crystal; system; functional; remark; result
OH-terminated α-cristobalite SiO2(101), 4.9 single SiOH/nm²; "reaction O-SiMe2(NMe2)* + H2O2 → O-SiMe(NMe2)(OMe)* + H2O (oxidant's insertion; following O-H* + SiMe2(NMe2)2 → O-SiMe2(NMe2)* + HNMe2; the grafted Si is bonded to one O of the surface), 1.63 nm² simulation cell"; RPBE//r2SCAN+rVV10; not checked against measurements; "E_ads before reaction (negative = bound) -0.18 eV; overall reaction energy, from separated reactants to separated products -3.19 eV; energy of the separated products relative to the separated reactants, at the best site found -3.31 eV; reaction energy excluding product desorption (separated reactants to adsorbed products) -3.59 eV; ΔE_des of the gaseous product 0.40 eV"
otherwise hydrogen-covered 4H-SiC(000-1); reaction H(g) + Cl* → HCl(g) (abstraction by a radical) at a surface C atom, H on an adjacent C, 0.98 nm² surface cell; r2SCAN+rVV10; not checked against measurements; "E_ads before reaction (negative = bound) -0.04 eV; overall reaction energy, from separated reactants to separated products -0.94 eV; reaction energy excluding product desorption (separated reactants to adsorbed products) -1.12 eV; ΔE_des of the gaseous product 0.18 eV"
amorphous InGaZnO4 with an OH coverage of 6.9 nm⁻²; etch step *In + *OH + HF(g) → *In-F + H2O(g) (HF turning OH into H2O, with its F going to In), in-plane supercell area: 1.16 nm2; r2SCAN+rVV10; "not checked against measurements; one patch of a glass that a learned potential made; the surface is metastable, as it has a lower form"; "E_ads before reaction (negative = bound) -0.97 eV; net reaction energy including product desorption, relative to the separated reactants -0.44 eV; E(adsorbed products) − E(separated reactants) -1.13 eV; energy change on desorption of the gaseous product 0.68 eV"
F-terminated Si(100)-(2×1) (one F per dimer atom); "etch step (*Ge)2(*SiF)SiF + HF(g) → (*Ge)(*SiF)SiF2 + *GeH (HF breaking the Si-Ge back bond; Ge in place of two of the site's Si neighbours), lateral cell size: 1.18 nm²"; rev-vdW-DF2//r2SCAN+rVV10; not checked against measurements; "adsorption energy E_ads before reaction (negative = exothermic) -0.33 eV; ΔE (separated reactants → product) -0.55 eV"
2×1-reconstructed clean Ge(001); "reaction SiCl2(g) → SiCl2* (addition to dangling bonds; the Si atom bridges the two sites) at the two atoms of one dimer (bare Ge and bare Ge), 2.56 nm² simulation cell"; r2SCAN+rVV10; "not checked against measurements; one of the step's bonds has already formed"; E_ads before reaction (negative = bound) -1.42 eV
AlN(0001)-(2×2):H with N adatoms; reaction NH2(g) + H* → NH3(g) (abstraction by a radical) at a surface N adatom, 1.00 nm² simulation cell; RPBE//r2SCAN+rVV10; "not checked against measurements; the surface has already gained unpaired spins"; E_ads before reaction (negative = bound) -1.50 eV
(0001)-oriented β-Si3N4 covered by NH2 and NH species at respective areal densities of 6.0 and 6.0 per nm²; etch step (*N)2(*NH)Si(OH) + HF(g) → (*N)2SiF(OH)···*NH2 (HF adding across the Si-N back bond (to *NH)), lateral cell size: 1.50 nm²; rev-vdW-DF2//r2SCAN+rVV10; not checked against measurements; "adsorption energy E_ads before reaction (negative = exothermic) -0.69 eV; ΔE (separated reactants → product) 0.39 eV"
bare α-MoO3(010); ligand transfer O* + BF3 → O-BF2* + F*, which hands F to a top Mo atom (originally bonded to 6 O), 1.29 nm² cell; ωB97M-V//r2SCAN+rVV10; "not checked against measurements; the slab may be too thin"; E_ads before reaction (negative = bound) -0.26 eV
Si(001)-2x1:Cl; reaction SiH3(g) + Cl* → SiH3Cl(g) (abstraction by a radical) at a surface Ge atom next to Ge, 2.36 nm² simulation cell; RPBE//r2SCAN+rVV10; not checked against measurements; "E_ads before reaction (negative = bound) 0.06 eV; overall reaction energy, from separated reactants to separated products -1.25 eV; reaction energy excluding product desorption (separated reactants to adsorbed products) -1.14 eV; ΔE_des of the gaseous product -0.10 eV"
clean surface of amorphous HfO2; etch step CCl4(g) → CCl3 (near the surface, with no covalent bond to it) + Cl (on 1 Hf), where the CCl3 is held as a cation (CCl4 breaking its C-Cl bond), in-plane supercell area: 1.19 nm2; HSE06-D3(BJ)//r2SCAN+rVV10; "not checked against measurements; one patch of a glass that a learned potential made"; "E_ads before reaction (negative = bound) -0.97 eV; ΔE_rxn (separated reactants → product) -0.32 eV"
hydroxylated m-ZrO2(-111) with 4.5 bridging OH groups per nm²; "reaction O-Zr(NEtMe)3* + H2O → O-Zr(NEtMe)2(OH)* + HNEtMe (co-reactant's ligand exchange; following O-H* + Zr(NEtMe)4 → O-Zr(NEtMe)3* + HNEtMe; the grafted Zr is bonded to two O of the surface), 1.33 nm² simulation cell"; RPBE//r2SCAN+rVV10; not checked against measurements; "E_ads before reaction (negative = bound) -0.43 eV; overall reaction energy, from separated reactants to separated products -1.24 eV; energy of the separated products relative to the separated reactants, at the best site found -1.89 eV; reaction energy excluding product desorption (separated reactants to adsorbed products) -0.46 eV; ΔE_des of the gaseous product -0.78 eV"
H-terminated GaN(0001); "reaction SiH4(g) + H* → SiH3* + H2(g) (exchange with a surface group; the molecule's Si atom gives one of its own H atoms to the leaving group, and takes the surface's) at a surface Ga atom, 3/4 ML H, 1.05 nm² supercell"; RPBE//r2SCAN+rVV10; not checked against measurements; "E_ads before reaction (negative = bound) -0.03 eV; overall reaction energy, from separated reactants to separated products 0.15 eV; reaction energy excluding product desorption (separated reactants to adsorbed products) 0.19 eV; ΔE_des of the gaseous product -0.04 eV"
clean Y2O3(111) surface of the bixbyite phase; ligand transfer O* + Hacac → O-H* + acac*, which hands acac to a top Y atom (originally bonded to 5 O), in-plane supercell area: 1.94 nm2; HSE06-D3(BJ)//r2SCAN+rVV10; not checked against measurements; "E_ads before reaction (negative = bound) -1.64 eV; ΔE_rxn (separated reactants → product) -2.66 eV; reaction energy (from the separated reactants to the product, in the surface's lowest form found) -3.21 eV"
bare (010) face of beta-phase Ga2O3; ligand transfer O* + SiF4 → O-SiF3* + F*, which hands F to a top Ga atom (originally bonded to 3 O), in-plane supercell area: 1.37 nm2; RPBE//r2SCAN+rVV10; "not checked against measurements; the surface is metastable, as it has a lower form"; "E_ads before reaction (negative = bound) -0.52 eV; ΔE_rxn (separated reactants → product) -0.87 eV; best-site reaction energy, ΔEr, with the separated reactants as the zero of energy -1.48 eV"